DFT results

rev-vdW-DF2 gives neutral selenium on the tellurium site (Se<sub>Te</sub>) in WMoSe<sub>2</sub>Te<sub>2</sub> (P-6m2, no. 187) (24-atom simulation cell) (remark: doubtful) a theoretical width of the largest electronic gap close to E<sub>F</sub> of 0.483 eV.
rev-vdW-DF2 gives phosphorus substituting for sulfur (P<sub>S</sub>) (next to 3 Ta) in TaWS<sub>4</sub> (P-6m2, no. 187) (1-in-16 replacement) a lattice parameter a of 3.249 angstrom, a c-axis length of 12.29 angstrom, an average bond length at the dopant site (3 nearest neighbors) of 2.461 angstrom and a lattice volume change on a per-atom basis of 0.060 %.
GGA-PBE predicts that the (010) surface of Sc2InN3 (Immm) (6.9 Å film) has a conduction band minimum below the vacuum level of 2.89 eV.
GGA-PBEsol predicts that ScYO<sub>3</sub> (C2/m, no. 12) has an atomic volume of 13.3 Å^3/atom.
DFT-LDA predicts that Nb<sub>2</sub>W<sub>2</sub>S<sub>5</sub>Se<sub>3</sub> (P3m1, no. 156) has a density of electronic states g(E) within roughly 0.4 eV on either side of the Fermi level of 0.372 states/eV per atom.
r²SCAN+D3(BJ) gives a sheet of InSbSeTe2 (R3m) (1 layer) (remark: doubtful: it includes the strain energy of another functional's geometry) an E<sub>form</sub> of -0.22 eV per atom.
DFT-LDA gives hexagonal La<sub>2</sub>O<sub>3</sub>(0001) (6.2 Å thick film) a theoretical energy band gap of 3.73 eV. In experiments on bulk La2O3 (hexagonal, P-3m1), the band gap is 5.8 eV.
DFT-LDA predicts that Pd (Fm-3m) has a density of electronic states g(E) within roughly 0.2 eV on either side of the Fermi level of 2.265 states/eV per atom and an average band velocity magnitude at E<sub>F</sub> of 2.822 10⁵ m/s.
GGA-PBE predicts that phosphorus substituting for oxygen (P<sub>O</sub>) (next to 1 Sc and 2 Ta) in ScTaO<sub>4</sub> (Cmmm, no. 65) (biaxial ε<sub>∥</sub> = -3% on (100) ≡ {110}_tet, doping level 1/16) has a theoretical width of the largest electronic gap close to E<sub>F</sub> of 0.891 eV and a theoretical HOMO-LUMO gap of 0.406 eV.
GGA-PBE gives the neutral gold vacancy (V<sub>Au</sub>) in Au<sub>2</sub>InGa<sub>2</sub> (P6<sub>3</sub>/mmc, no. 194) (30-atom supercell, elemental reference states) a ΔE<sub>f</sub> of 1.27 eV.
DFT-LDA gives NaCrSSe(11-20) (R3m, no. 160) (3.7 Å thick film) (remark: doubtful: it includes the strain energy of another functional's geometry) a surface energy per unit area of 0.70 J m⁻².
AM05 predicts that Cu substituting for Zn (site 2 of 3) in BeZn3O4 (Cm) (8.33% Cu) has a net spin magnetisation per cell of 1 μ_B and a highest spin moment of any atom of 0.531 μ_B.
GGA-PBE gives ruthenium substituting for molybdenum (Ru<sub>Mo</sub>) in a sheet of ordered W<sub>0.5</sub>Mo<sub>0.5</sub>O<sub>2</sub> (1-in-6 replacement) an ionization potential (IP) of 6.14 eV.
vdW-DF2 predicts that a 2D sheet of PbO (Pmn2<sub>1</sub>, no. 31) (layer count 4) has a conduction band minimum below the vacuum level of 2.76 eV.
WC gives oxygen substituting for carbon (O<sub>C</sub>) (next to 6 Ta) in Ta<sub>3</sub>Hf<sub>2</sub>C<sub>5</sub> (I4/mmm, no. 139) (with 4% oxygen) a density of electronic states g(E) within roughly 0.4 eV on either side of the Fermi level of 0.265 states/eV per atom.
MACE-MPA-0 (machine-learned potential) gives Zn<sub>6</sub>Se<sub>3</sub>TeS<sub>2</sub> (P2, no. 3) an isotropic shear modulus μ (Hill approximation) of 27.28 GPa, a polycrystalline Young's modulus (Hill) of 71.17 GPa, a maximum zone-centre phonon frequency ω<sub>max</sub> of the modelled cell of 254.5 cm^-1, an E<sub>mix</sub> (ref. Zn<sub>2</sub>SeTe and Zn<sub>2</sub>SeS, both P2) of 12.85 meV/atom, a ν<sub>VRH</sub> of 0.304 and a longitudinal wave speed c<sub>L</sub> in a polycrystal of 4.267 km s⁻¹.